Calculated properties

At the r²SCAN+rVV10 level, ordered Y3GeTe1.5Se0.5 in C2/m shows an energy width ΔE of the hyperbolic window of 0.01 eV and a mean interband ε″ (800–2500 nm) of 4.1.
According to r2SCAN, AuHf2Zn2 in P4/mbm has a Hf 5d partial density of states at the Fermi level per eV per Hf atom of 0.92, an Au 5d partial density of states at the Fermi level per eV per Au atom of 0.096 and a Zn 3d partial density of states at the Fermi level per eV per Zn atom of 0.022.
At the r2SCAN level, Ti2Fe2IrPtAl2 in P-4m2 shows a distance between the nearest titanium and iron atoms of 2.59 angstrom, a distance between the nearest titanium and iridium atoms of 2.59 angstrom, a distance between the nearest iron and aluminum atoms of 2.60 angstrom and a distance between the nearest platinum and aluminum atoms of 2.61 angstrom.
According to r2SCAN, CaGaLaPd in Amm2 has a number of electrons in occupied 4s states per Ga atom of 1.4, a centroid of the occupied Ga 4s PDOS (EF = 0) of -6.10 eV, a number of electrons in occupied 4p states per Ga atom of 2.6 and a centroid of the occupied Ga 4p PDOS (EF = 0) of -1.65 eV.
According to r2SCAN, Ir4Zn in I4/m has an Ir 5d partial density of states at the Fermi level per eV per Ir atom of 0.56 and a Zn 3d partial density of states at the Fermi level per eV per Zn atom of 0.018.
According to r²SCAN+rVV10, Rb2Se3Te2 in C2/m has an average Bader volume per Rb atom of 29.7 Å^3, an average Bader volume per Te atom of 35.8 Å^3 and an average Bader volume per Se atom of 39.9 Å^3.
According to r2SCAN, Ti3Pt7 in C2/m has a number of electrons in occupied 3d states per Ti atom of 2.8, a centroid of the occupied Ti 3d PDOS (EF = 0) of -3.15 eV, a number of electrons in occupied 5d states per Pt atom of 8.9 and a centroid of the occupied Pt 5d PDOS (EF = 0) of -4.18 eV.
At the r2SCAN level, B12BaLa in P4/mmm shows a number of electrons in occupied 5p states per Ba atom of 5.9, a centroid of the occupied Ba 5p PDOS (EF = 0) of -13.08 eV, a number of electrons in occupied 5d states per La atom of 1.6, a centroid of the occupied La 5d PDOS (EF = 0) of -4.60 eV, a number of electrons in occupied 4f states per La atom of 0.2 and a centroid of the occupied La 4f PDOS (EF = 0) of -2.91 eV.
At the r2SCAN level, AlIn2Pd5 in Pbam shows an ε″ (interband, 3 eV) of 8.9 and an ε″ (interband, 5 eV) of 6.3.
At the r²SCAN+U level, Tl2MnF4 in I4/mmm shows a number of electrons in occupied 6s states per Tl atom of 1.9, a centroid of the occupied Tl 6s PDOS (E_VBM = 0) of -3.69 eV, a number of electrons in occupied 6p states per Tl atom of 0.5, a centroid of the occupied Tl 6p PDOS (E_VBM = 0) of -4.42 eV, a number of electrons in occupied 3d states per Mn atom of 5.1 and a centroid of the occupied Mn 3d PDOS (E_VBM = 0) of -1.74 eV.
According to r2SCAN, AgCdCsF6 in Imma has an electron effective mass along the c axis of 1.1 mₑ, an electron effective mass me* along the a direction of 1.5 mₑ and a b-axis electron effective mass of 7.8 mₑ.
At the r2SCAN level, Re3Si5Tb2 in P4/mnc shows a Tb 5d partial density of states at the Fermi level per eV per Tb atom of 0.36, a Re 5d partial density of states at the Fermi level per eV per Re atom of 0.65 and a Si 3p partial density of states at the Fermi level per eV per Si atom of 0.13.
At the r2SCAN level, CoCu4Pt5 in P4/mmm shows a Co 3d partial density of states at the Fermi level per eV per Co atom of 1.25, a Pt 5d partial density of states at the Fermi level per eV per Pt atom of 0.56 and a Cu 3d partial density of states at the Fermi level per eV per Cu atom of 0.32.
At the r2SCAN level, ScCrGe2 in Pbam shows an enthalpy of formation of -0.51 eV per atom.
According to r2SCAN, Zr3NbRu4 in Pmmm has a plasma frequency ωp of 4.42 eV, a Fermi-surface rms average of vF of 4.96 ×10⁵ m/s, a λ × ρ0 of 14.3 ×10⁻¹⁶ Ω m², a smallest intraband plasma frequency of 3.48 eV, a maximum plasma frequency of 4.89 eV and a figure of merit ρλ along the optimal transport axis of 11.6 ×10⁻¹⁶ Ω m².
At the r²SCAN+rVV10 level, C7H17Cl2F3N2O4Pt in P-1 shows a distance between the nearest platinum and oxygen atoms of 1.99 angstrom and a distance between the nearest platinum and chlorine atoms of 2.33 angstrom.
At the r2SCAN level, Bi3Al5O12 in Ia-3d shows an electron DOS effective mass of 3.7 mₑ, an effective density of states in the conduction band at 300 K of 1.8e+20 cm⁻³, a spacing of the two lowest CBs of 0.00 eV, a mh* of 1.4 mₑ, a hole DOS effective mass of 2.2 mₑ and an effective valence band density of states (300 K) of 8e+19 cm⁻³.
At the r2SCAN level, Au2La3Zn9 in Immm shows a second-order elastic constant C44 of 27.3 GPa, a second-order elastic constant C55 of 20.8 GPa and a second-order elastic constant C66 of 39.9 GPa.
According to r2SCAN, Mn7N2Pt in P4/mmm has an electronic DOS at the Fermi energy of 0.50 per eV per atom.
According to r²SCAN+rVV10, GaGeI3 in Cmcm has an average volume per atom of 33.6 Å³ per atom.
According to r2SCAN, In3Mg4Ni2 in C2/m has an ε″ (interband, 3 eV) of 16 and an ε″ (interband, 5 eV) of 4.0.
At the r²SCAN shifted to the HSE06 gap level, Cu3RbS5Sc2 in Cmcm shows an index of refraction for a-polarized light (589 nm) of 3.02, a refractive index nb at 589 nm of 3.03 and a refractive index for 589 nm light polarised parallel to the c-axis of 3.20.
According to r2SCAN, InMg4Pt2Si in P-6m2 (remark: metallic, and in good metals electrons carry most of the heat) has a Pugh's ratio B/G of 1.91, a P-wave velocity VP of 4.82 km s⁻¹, a transverse elastic wave velocity vt of 2.68 km s⁻¹, an average sound velocity of 2.98 km s⁻¹, a Debye temperature θD of 337 K and a κ_min of 0.82 W/m-K.
According to r²SCAN shifted to the HSE06 gap, Lu4O26S4Te4 in P-1 has a direct-transition absorption onset at α = 1 × 10⁴ cm⁻¹ of 5.28 eV, a calculated energy difference ΔE (absorption onset minus band gap) of 0.10 eV, a direct-transition absorption onset at α = 10 × 10⁴ cm⁻¹ of 5.40 eV, a direct optical absorption coefficient α at λ = 589 nm of 0.00 per μm and an ideal solar conversion efficiency of a 0.5 micron thick PV cell without phonon-assisted absorption of 0.0 %.